Computed values

- SnGeO₄ (110) (#109), 4.7-Å-thick slab: DFT-PBE nearest-neighbor distance averaged over all atoms 1.893 Å, slab thickness between the outermost nuclei 4.369 Å, shortest interatomic distance d_min 1.837 Å
- chalcopyrite BeSiAs2 (I-42d), neutral Si vacancy, 32-atom cell, from the pure elements: DFT (r2SCAN) (remark: doubtful: the cell, or its vacuum, may be too small for this result) formation energy 2.8 eV